Task: estimate the r2SCAN result for a neutral vacancy on the Sc sublattice in tetragonal Sc9Co4Ga2Ge (P4/mmm) (Sc-rich).
Answer: formation energy 0.40 eV

Task: estimate the r2SCAN result for a neutral vacancy on the O sublattice in monoclinic LiNi7Mo8O32 (C2) (O-rich).
Answer: formation energy 0.55 eV

Q: What does r2SCAN give for a neutral vacancy on the O sublattice in corundum-type Mg4Nb2O9 (O-rich)?
A: The formation energy is 6.11 eV.

Task: estimate the HSE06 result for a neutral O vacancy in BiIn(BO3)2 (R-3) (O-rich).
Answer: formation energy 5.28 eV

Task: estimate the r2SCAN result for a neutral vacancy on the Ni sublattice in orthorhombic Ti4Ni3Pd9 (Amm2) (Ni-rich).
Answer: formation energy 1.48 eV

Q: What does r2SCAN give for a neutral vacancy on the In sublattice in orthorhombic Zr5Pt2In4 (Pbam) (In-rich)?
A: The formation energy is 2.00 eV.

Task: estimate the r2SCAN+rVV10 result for a neutral vacancy on the Ag sublattice in trigonal ordered Ba2AgAsSe0.5S0.5 (P-3m1) (Ag-rich).
Answer: formation energy 0.49 eV

Task: estimate the r2SCAN result for a neutral vacancy on the O sublattice in cubic Ba8BiZn4W3O24 (Pm-3m) (O-rich).
Answer: formation energy -0.21 eV

Task: estimate the r2SCAN result for a neutral vacancy on the O sublattice in rhombohedral LaAlGe3O9 (R-3) (O-rich).
Answer: formation energy 4.22 eV

Q: What does r2SCAN+rVV10 give for a neutral Te vacancy in Na2Ba3HgPo2Te2 (R-3m) (Te-rich)?
A: The formation energy is 3.81 eV.

Task: estimate the r2SCAN result for a neutral O vacancy in K5Mo4AsO16 (P-1) (O-rich).
Answer: formation energy 4.14 eV

Task: estimate the r2SCAN result for a neutral N vacancy in YAl4N5 (R3m) (N-rich).
Answer: formation energy 3.40 eV

Task: estimate the r2SCAN+rVV10 result for a neutral Sb vacancy in LiSbTe2 (R-3m) (Sb-rich).
Answer: formation energy 1.24 eV

Task: estimate the r2SCAN result for a neutral vacancy on the N sublattice in orthorhombic Pa3ZrN4 (Cmmm) (N-rich).
Answer: formation energy 4.45 eV

Q: What does r2SCAN give for a neutral vacancy on the Se sublattice in triclinic Na2Mo3Se4 (P-1) (Se-rich)?
A: The formation energy is 3.33 eV.

Q: What does r2SCAN+U give for a neutral vacancy on the O sublattice in orthorhombic Ba2SrLa2Cu2Ti3O15 (Pma2) (O-rich)?
A: The formation energy is 0.27 eV.

Q: What does r2SCAN+rVV10 give for a neutral Cu vacancy in CuAu2NbSe4 (P-42m) (Cu-rich)?
A: The formation energy is 0.67 eV.

Task: estimate the r2SCAN+rVV10 result for a neutral S vacancy in Ca3CdZnAs2S2 (P21/m) (S-rich).
Answer: formation energy 5.40 eV

Q: What does r2SCAN give for a neutral N vacancy in BeTiN2 (P63mc) (N-rich)?
A: The formation energy is 3.17 eV.

Task: estimate the r2SCAN result for a neutral vacancy on the O sublattice in orthorhombic MnTi2O6 (Cmmm) (O-rich).
Answer: formation energy 2.50 eV

Task: estimate the r2SCAN+rVV10 result for a neutral Ag vacancy in CsAgPt3Se4 (P6/mmm) (Ag-rich).
Answer: formation energy -0.13 eV

Q: What does r2SCAN give for a neutral vacancy on the In sublattice in tetragonal InZr2N2 (P4/nmm) (In-rich)?
A: The formation energy is 0.29 eV.

Task: estimate the r2SCAN+rVV10 result for a neutral vacancy on the S sublattice in monoclinic Ca15Mg6Sb4As2S12 (C2/m) (S-rich).
Answer: formation energy 5.38 eV

Task: estimate the r2SCAN result for a neutral N vacancy in CaGd3Tb4N8 (R-3m) (N-rich).
Answer: formation energy 0.41 eV